At the MACE-MPA-0 (machine-learned potential) level, Co2NbTaSi2 (P-4m2) ((001) plane strained biaxially by -1.5%) shows a mean atomic volume of 15.0 Å³/atom.
According to PET-OMat-S (machine-learned potential), ScLuB2O6 (R-3) (-1% [0001] uniaxial strain) has a mean atomic volume of 10.7 Å³/atom.
At the AM05 level, W2MoN3 (R32) shows a mean atomic volume of 10.0 Å³/atom.
According to DFT (PBEsol), BaLa2O2 (I4/mmm) has a mean atomic volume of 33.0 Å³/atom.